Computed values

Within DFT-r2SCAN, Be_{Si} in orthorhombic titanium monosilicide (TiSi) (Pnma) is found to have a partial charge on beryllium from Bader analysis of 0.34 e, a μ(Be) of 0 Bohr magnetons, an Ω_rel of -3.1 Å^3, a nearest Be–Si separation of 2.24 Å and a nearest Be–Ti separation of 2.56 Å.

The Be_{Si}-Mg_{Si} complex in 4H-silicon carbide (4H polytype, charge 0, spin 1, on the hexagonal site of Si and the hexagonal site of Si, about C1 symmetry) was studied in r²SCAN on HSE06 geometries (remark: may be spin-contaminated), where its total beryllium spin population equals -0.02 electrons, its total carbon spin population equals 1.86 electrons, its total magnesium spin population equals 0.12 electrons and its total silicon spin population equals 0.03 electrons.

Within LAK on r²SCAN geometries, an In atom (bonded to 6 O; 3.59 Å from the defect) at an O vacancy (charge 0; the missing O was bonded to 2 In and 1 Ga; nearest metals Ga at 1.6 Å, In at 1.9 Å, In at 2.6 Å, Ga at 3.1 Å and In at 3.6 Å) in amorphous In-Ga oxide (In:Ga = 2:1) (remark: such values missed their lab check, which had only other elements; a learned potential made the glass) is found to have a ¹¹⁵In C_Q of 276 MHz.

The reaction PH3(g) → PH2* + H* (dissociative adsorption; PH2 goes to the Ga atom and H to the Bi atom) at two bonded surface atoms (bare Ga and bare Bi) on clean GaAs(110) surface (surface supercell of 1.35 nm²) was studied in transition-state theory on HSE06-D3(BJ)//r²SCAN+rVV10 (remark: r2SCAN+rVV10 missed its lab check on barriers; a higher saddle may lie on the way), where its log10 of the rate in s⁻¹ per unoccupied site for gas-phase reactant at 1 Torr crossing the barrier at 400 °C equals -2.5, its log10 of the rate in s⁻¹ per unoccupied site for gas-phase reactant at 1 Torr crossing the barrier at 550 °C equals -1.5, its log10 of the rate in s⁻¹ per unoccupied site for gas-phase reactant at 1 Torr crossing the barrier at 700 °C equals -0.7, its log10[k(400 °C)/s⁻¹], starting from the adsorbed state equals 1.4, its log10[k(550 °C)/s⁻¹], starting from the adsorbed state equals 3.6 and its log10[k(700 °C)/s⁻¹], starting from the adsorbed state equals 5.1.

Sc substituting for Zr at the 180° domain wall on (010) in ferroelectric orthorhombic (Pca2_1) ZrO2 (defect of charge -1 at (0, 0, 0) in paraelectric parent coordinates, one per 54 Å² of Pbca-like wall, tetragonal pattern inverted, polar layers unshifted, oxygen traversing the cation plane as the wall advances) was studied in PBEsol on r²SCAN+rVV10 geometries (remark: not checked against measurements), where its pristine-wall migration barrier for the same area of wall equals 0.650 eV.

Within r²SCAN+rVV10, one Ar atom in glassy Y2Si2O7 (at one cell's bottleneck, in a ring of 3 Y, 3 Si and 6 O atoms, centred 1.81 Å from the nearest atom of the undisturbed glass, closest contact Ar to O 2.54 Å) (remark: not checked against measurements; a learned potential made the glass; bonds of the glass change) is found to have a permeation activation energy EP (maximum along the most favorable pathway through the glass, measured from the free gas) of 3.99 eV, a bottleneck energy of the easiest diffusion path through the glass, relative to the most stable site of 3.71 eV and a ΔZPE (permeation barrier) of 0.03 eV.

A free-standing 0.78 nm diameter [001] nanowire of TiSi2 (Cmcm) (12 atoms per repeat, as Ti4Si8, 300 K, current along the wire, by projection on atomic spheres) was studied in DFT-r2SCAN (remark: magnetic here, unlike the bulk, perhaps spuriously), where its proportion of the total ballistic conductance G_bal on atoms with reduced coordination equals 84.0 %.

Within transition-state theory on r²SCAN+rVV10, a lone Sb ad-atom directly on GaN(10-10), with no layer in between (remark: this method missed its lab check on barriers; the search for paths was incomplete; a saddle lies slightly off the traced path; assumes that the spin changes freely along the path; the prefactor is assumed, and may be tenfold off) is found to have a hop frequency per pathway in the second easiest direction at 25 °C of 1.2e-15 s⁻¹, a hop frequency per pathway in the second easiest direction at 100 °C of 3.6e-10 s⁻¹, a hop frequency per pathway in the second easiest direction at 250 °C of 0.00066 s⁻¹ and a hop frequency per pathway in the second easiest direction at 400 °C of 2.0 s⁻¹.

Within ωB97X-D3(BJ), the exchange reaction ScHBr2(g) + AlH3(g) → ScH2Br(g) + AlH2Br(g) is found to have a Sc–Br bond distance (reacting bond, first reactant) of 2.43 Å, a Mayer bond order of the first reactant's reacting scandium–bromine bond of 1.06, a q(Sc) (Hirshfeld, reactant 1) of 0.65 e, a reacting Al-H bond distance in reactant 2 of 1.59 Å, an Al–H Mayer bond order in the second reactant (reacting bond) of 0.95 and a Hirshfeld charge of the aluminum atom in the second reactant of 0.49 e.

Within PBEsol on HSE06 geometries, the C_{N}-Mg_{Al} complex in aluminum nitride (AlN) (charge +1, spin 1/2, about C1 symmetry, nucleus: Al with 3 N at 1.86 to 1.88 Å and 1 C at 1.93 Å, 1.93 Å from the atom with the most spin) (remark: this charge is never the stable one) is found to have a ²⁷Al quadrupolar coupling constant of 5.44 MHz and a local spin population from Voronoi analysis of 0.008 electrons.

Within HISS, a near-interface H_i at the GaN(0001)/Al2SiO5 interface (a-Al2SiO5/GaN(000-1) (N face) interface 2, 2.8 Å into the a-Al2SiO5, 1 O bonded at q = +1, 1 Al bonded at q = -1) (remark: one site in one model; one charge is only metastable; its depth differs with its charge; the same calculation in HSE06 missed its lab check) is found to have a +1/0 trap level above the GaN valence band edge of 5.14 eV.

The B_{Mg}-V_{Mg} complex in magnesium oxide (MgO) (charge 0, spin 1/2, about Cs symmetry, nucleus: Mg with 6 O at 2.03 to 2.14 Å, 2.14 Å from the atom with the most spin, mean of 2 alike, the higher in isotropic coupling's size of 2 such) was studied in DD-PBE0 on HSE06 geometries (remark: HSE06, which gave the structure, may spread the hole too far), where its CQ(²⁵Mg) equals 4.18 MHz and its local spin population from Voronoi analysis equals -0.005 electrons.